[r2SCAN] Au₉CuAg₂ in #65, at 4 GPa: longest Cu bond length in the first coordination shell = 2.831 Å, change in cell volume = -2.533 %
[SG4] SnWSe₄ in #10 (remark: doubtful: it includes the strain energy of another functional's geometry): E_f = -0.3 eV/atom
[SevenNet-l3i5 (machine-learned potential)] Zr₂ZnAl in #123 (remark: doubtful: it relaxed to a cell whose proportions differ from the given one's by over 8%): minimum optical phonon frequency ω_min at the Γ point (imaginary modes negative) = 121.1 cm^-1
[MACE-MPA-0 (machine-learned potential)] Zn₃InAlSe₆ in #146, +1.5% biaxial strain in the (0001) plane: strain-induced change in total energy = 3.193 meV atom⁻¹, mean in-plane stress σ∥ (positive = tensile) = 1.288 GPa